With PBEsol, we obtain for Sb$_{\mathrm{S}}$ (next to 3 Sn) in vanadium tin sulfide (VSn$_{3}$S$_{8}$) (R-3m) (1/16 substitution) a lattice constant a of 7.295 Å, a lattice constant c of 18.05 Å, a mean distance from the doped site to its 3 nearest neighbours of 2.562 Å and a change in volume per atom of 4.491 %.
With PBEsol, we obtain for the intermetallic NbCo$_{3}$Al$_{2}$ (101) surface (P4/mmm) (slab thickness = 10.6 Å) a surface energy of 2.98 J/m2.
Calculations on a (10-10) slab of rubidium potassium rhodium chloride (Rb$_{2}$KRhCl$_{6}$) (P-3m1) (slab thickness = 12.1 Å) with HSE06 yield a calculated smallest direct gap of 3.680 eV.
Calculations on SrMg2Rh (Cmcm) with PET-OMAD-S (machine-learned potential) yield a formation energy of -0.29 eV/atom.
Calculations on a thin (100)-oriented layer of intermetallic PdAuAg (about 9 Å thick, orientation given in the ordered crystal's axes, with cadmium in place of the outermost silver) with TASK yield a work function of 4.27 eV.
Calculations on Bi1 Nb1 Si1 (P4/nmm) with r2SCAN yield a volume of 19.6 Å³/atom.
Calculations on Ta substituting for Ti in Ti4Co7Ge6 (Im-3m) (1 in 8) with HSE06 yield a density of states within about 0.4 eV of the Fermi level of 0.536 states/eV per atom.
Calculations on Hf$_{\mathrm{Nb}}$ (site 2 of 2) in tantalum niobium molybdenum phosphide (Ta$_{3}$Nb$_{2}$Mo$_{2}$P$_{7}$) (P3m1) (1/6 substitution) with PET-OMat-S (machine-learned potential) yield a substitution energy of -0.36 eV.
With PET-OMat-S (machine-learned potential), we obtain for the intermetallic PdNi$_{3}$ (010) surface (C2/m) (slab thickness = 6.4 Å) a surface energy of 2.01 J/m2.
Calculations on a neutral Ti vacancy (site 4 of 5) in Ti12PtIn3 (P4/mmm) (32-atom cell) with HSE06 yield a density of states within about 0.4 eV of the Fermi level of 0.902 states/eV per atom.
Calculations on Sc3RhGaAl2SnGe (Pm) with rev-vdW-DF2 (remark: doubtful: it includes the strain energy of another functional's geometry) yield a formation energy of -0.73 eV/atom.
Calculations on a (11-20) slab of barium copper silicide (BaCuSi) (P-6m2) (slab thickness = 10.3 Å) with r²SCAN+SOC yield a density of states within about 0.2 eV of the Fermi level of 0.724 states/eV per atom.
Calculations on the (10-10) surface of ZrTiN2 (P-3m1) (3.6 Å film) with PBEsol yield a density of states within about 0.2 eV of the Fermi level of 0.752 states/eV per atom.
Calculations on a two-dimensional structure of Bi1 Ga1 Ge1 Te4 (C2/m) (1 layer thick) with LDA yield a calculated band gap of 0.00 eV.
With r2SCAN, we obtain for P substituting for As in Sc5Co2As (Fmmm) (1 in 4) a lattice constant a of 9.393 Å, a lattice constant b of 9.396 Å, a lattice constant c of 13.36 Å, a mean distance from the doped site to its 8 nearest neighbours of 2.820 Å and a change in volume per atom of -0.533 %.
With r²SCAN+D3(BJ), we obtain for Sb$_{\mathrm{Sn}}$ (site 3 of 3) in S4 Se4 Sn3 Ti1 (Pm) (1/6 substitution) a lattice constant a of 6.425 Å, a lattice constant b of 3.683 Å, a lattice constant c of 12.05 Å, a mean distance from the doped site to its 6 nearest neighbours of 2.658 Å and a change in volume per atom of -0.001 %.
With SevenNet-0 (machine-learned potential), we obtain for V2Mo (I4/mmm) a formation energy of -0.12 eV/atom.
With r2SCAN, we obtain for aluminum indium nitride (Al$_{3}$InN$_{4}$) (Amm2) a transverse speed of sound in a polycrystal of 4.477 km/s and an elastic Debye temperature of 648.0 K.
With PET-OMat-S+D3(BJ) (machine-learned potential), we obtain for Cu2SnCl6 (R-3) a lowest optical phonon at the zone centre (negative if imaginary) of 60.02 cm⁻¹.
Calculations on V$_{\mathrm{Ni}}^{0}$ (site 1 of 4) in intermetallic Sc$_{3}$Ni$_{8}$Sn (Cm) (36 atoms per supercell, pure elements as reference) with r2SCAN yield a formation energy of 1.37 eV.
With MS1, we obtain for V$_{\mathrm{Ge}}^{0}$ in Ca1 Ge1 O3 (R-3) (40 atoms per supercell) a net spin moment of the cell of 4 μB and a largest spin moment on one atom of 0.571 μB.
Calculations on As$_{\mathrm{N}}$ in zirconium indium nitride (Zr$_{2}$InN) (P6$_{3}$/mmc) (1/8 substitution) with r2SCAN yield a density of states within about 0.4 eV of the Fermi level of 0.398 states/eV per atom.
Calculations on barium lead rhodium germanide (BaPbRhGe$_{2}$) (Fmm2) with HSE06 yield a density of states within about 0.4 eV of the Fermi level of 0.339 states/eV per atom.
Calculations on Sn$_{\mathrm{Al}}$ (site 1 of 4) in intermetallic NiCu$_{5}$Al$_{4}$ (P3m1) (x_Sn = 25%) with r2SCAN yield a spin polarisation near the Fermi level of -26.46 %.